Simulation summary

| crystal | space group | method | result |
|---|---|---|---|
| cubic KNa₂Sb | Fm3̄m, #225 | r²SCAN | calculated density 2.99 g cm⁻³; energy relative to competing phases -6 meV atom⁻¹; cohesive energy Ec 1.98 eV atom⁻¹ |
| rhombohedral Nb₂CuAl₃ | R3̄m, #166 | r²SCAN | calculated density 6.06 g cm⁻³; energy relative to competing phases -77 meV atom⁻¹; cohesive energy Ec 5.08 eV atom⁻¹; electronic density of states at the Fermi level N(EF) 0.10 per eV per atom |
| tetragonal Sr₈P₅F | I4̄, #82 | r²SCAN+rVV10 | calculated density 3.78 g cm⁻³; energy relative to competing phases 49 meV atom⁻¹; cohesive energy Ec 4.00 eV atom⁻¹ |
| Li4MgSi | P-3m1 | r²SCAN | calculated density 1.34 g cm⁻³; energy relative to competing phases 41 meV atom⁻¹; cohesive energy Ec 2.30 eV atom⁻¹; electronic density of states at the Fermi level N(EF) 0.12 per eV per atom |
| cubic ordered Ga₀.₇₅Al₀.₂₅Sb | P4̄3m, #215 | r²SCAN+rVV10 | calculated density 5.24 g cm⁻³; energy relative to competing phases 2 meV atom⁻¹; cohesive energy Ec 3.21 eV atom⁻¹ |
| Ni16Sn15WO48 | R3 | r²SCAN+U | calculated density 6.84 g cm⁻³; energy relative to competing phases 66 meV atom⁻¹ |
| monoclinic NaMnGe₂O₆ | C2/c, #15 | r²SCAN+U | calculated density 4.56 g cm⁻³; energy relative to competing phases 3 meV atom⁻¹ |
| rhombohedral Ti₄ZnN₂ | R3̄m, #166 | r²SCAN | calculated density 5.34 g cm⁻³; energy relative to competing phases 36 meV atom⁻¹; cohesive energy Ec 5.52 eV atom⁻¹; electronic density of states at the Fermi level N(EF) 0.69 per eV per atom |